Simulation summary

At the DFT (r2SCAN) level, SrMg2Ag2 in I4/mmm, No. 139 shows a L* of 93, a CIELAB a* of -1, a CIELAB b* of 5 and a C* of 6.
According to DFT (r2SCAN), BaAu6In4 in P-6, No. 174 has a L* of 85, a CIELAB a* of 2, a CIELAB b* of 3 and a C* of 4.